Within PBE, the (101) face of Ge2Rh2Sr (space group I4/mmm) (11.8 Å thick) is found to have a work function φ of 4.31 eV.